ScInN2 in P4/mmm, (110) surface, 11.4 Å film
functional: PBEsol
surface energy σ: 1.04 J m⁻²

PbSO3 in P21/m, (010) surface, 5.4 Å film
functional: LAK
remark: doubtful: it includes the strain energy of another functional's geometry
surface energy σ: 0.43 J m⁻²

(10-10) wurtzite gallium phosphide surface, 13.5 Å slab
functional: r2SCAN
remark: doubtful: it includes the strain energy of another functional's geometry
surface energy σ: 0.78 J m⁻²
lab value: GaP (F-43m): surface energy = 2.6 J/m² (single crystal, (100) face, indentation bend fracture)

(11-20) trigonal CHfMo surface in P3m1, No. 156, 7.8 Å slab
functional: PBEsol
remark: doubtful: it includes the strain energy of another functional's geometry
surface energy σ: 2.97 J m⁻²

(11-20) α-tantalum hemicarbide surface in P-3m1, No. 164, 4.6 Å slab
functional: PBE
remark: doubtful: it includes the strain energy of another functional's geometry
surface energy σ: 3.48 J m⁻²

FeNiB in Fmmm, (110) surface, 5.3 Å film
functional: PBEsol
surface energy σ: 2.76 J m⁻²

(0001) hexagonal chromium disilicide surface, 4.2 Å slab
functional: PET-OMat-S (machine-learned potential)
surface energy σ: 1.79 J m⁻²

Ge3SSeTe in Cm, (010) surface, 4.0 Å film
functional: PBE
surface energy σ: 0.16 J m⁻²

(001) orthorhombic Al<sub>2</sub>As<sub>3</sub>Ga surface in Immm, No. 71, 11.2 Å slab
functional: PBEsol
surface energy σ: 0.85 J m⁻²

Mg3Zn2O5 in I4/mmm, (110) surface, 6.4 Å film
functional: r2SCAN+D3(BJ)-ATM
surface energy σ: 1.15 J m⁻²

(110) alpha-calcium surface, 5.8 Å slab
functional: PBE
surface energy σ: 0.53 J m⁻²

(110) rock-salt magnesium oxide surface, 13.4 Å slab
functional: PBE
remark: doubtful: it includes the strain energy of another functional's geometry
surface energy σ: 2.16 J m⁻²
lab value: MgO (Fm-3m): mean surface energy = 1.04 J/m² (powder, smoke particles, heat of solution)

(110) B2 nickel monoaluminide surface in Pm-3m, No. 221, 12.3 Å slab
functional: PBE
surface energy σ: 1.56 J m⁻²

(100) orthorhombic perovskite calcium manganite surface, 5.3 Å slab
functional: LDA
remark: not the ground state
surface energy σ: 1.43 J m⁻²

(001) monoclinic CoIr<sub>2</sub> surface in C2/c, No. 15, 6.5 Å slab
functional: PBEsol
surface energy σ: 2.52 J m⁻²

rock-salt SnSe in Fm-3m, (001) surface, 6.0 Å film
functional: PBE
surface energy σ: 0.08 J m⁻²

(10-10) hexagonal rubidium graphite surface in P6/mmm, No. 191, 4.3 Å slab
functional: LDA
surface energy σ: 2.54 J m⁻²

(111) fcc silver surface, 16.8 Å slab
functional: SCC-DFTB (tight binding)
surface energy σ: 1.06 J m⁻²
lab value: Ag (Fm-3m): mean surface energy = 1.14 J/m²

(11-20) 3R-silver aluminate surface, 8.6 Å slab
functional: SevenNet-l3i5 (machine-learned potential)
surface energy σ: 1.03 J m⁻²

wurtzite GaSb in P63mc, (11-20) surface, 8.5 Å film
functional: r2SCAN
surface energy σ: 0.48 J m⁻²

(11-20) rhombohedral ordered GaP<sub>0.4</sub>As<sub>0.6</sub> surface in R3m, No. 160, 3.9 Å slab
functional: PBEsol
surface energy σ: 0.59 J m⁻²

alpha-Ti in P63/mmc, (11-20) surface, 7.3 Å film
functional: MEAM (force field)
surface energy σ: 2.35 J m⁻²
lab value: Ti (P63/mmc): mean surface energy = 1.7 J/m²

β-FeB in Pnma, (001) surface, 8.0 Å film
functional: PBE
surface energy σ: 2.74 J m⁻²

(101) defect stannite zinc thiogallate surface, 18.6 Å slab
functional: PET-MAD-S 1.6 (machine-learned potential)
surface energy σ: 0.63 J m⁻²

(11-20) rhombohedral CGeSiSn surface in R3m, No. 160, 5.6 Å slab
functional: PET-OMAD-S (machine-learned potential)
surface energy σ: 1.23 J m⁻²

rock-salt InP in Fm-3m, (001) surface, 11.1 Å film
functional: PBEsol
remark: doubtful: it includes the strain energy of another functional's geometry
surface energy σ: 0.46 J m⁻²
lab value: InP (F-43m): surface energy = 0.86 J/m² (single crystal, (110) face, indentation bend fracture)

SnS in Pnma, (110) surface, 3.8 Å film
functional: PBEsol
surface energy σ: 0.30 J m⁻²

(11-20) rhombohedral CrNaSe<sub>2</sub> surface in R-3m, No. 166, 7.4 Å slab
functional: PBEsol
surface energy σ: 0.74 J m⁻²

(111) antifluorite lithium sulfide surface in Fm-3m, No. 225, 13.2 Å slab
functional: revPBE+D3(BJ)
remark: doubtful: it includes the strain energy of another functional's geometry
surface energy σ: 0.78 J m⁻²

(10-10) hcp nickel surface, 12.9 Å slab
functional: CHGNet 0.3.0 (machine-learned potential)
surface energy σ: 1.82 J m⁻²
lab value: Ni (Fm-3m): mean surface energy = 1.94 J/m² (at melting point, in vacuum, zero creep)

(100) orthorhombic As<sub>2</sub>Ga<sub>3</sub>P surface in Pmn2<sub>1</sub>, No. 31, 4.0 Å slab
functional: PET-MAD-S 1.6+D3(BJ) (machine-learned potential)
surface energy σ: 0.73 J m⁻²

(010) monoclinic CrHV surface in Cm, No. 8, 7.2 Å slab
functional: MACE-MPA-0 (machine-learned potential)
surface energy σ: 2.78 J m⁻²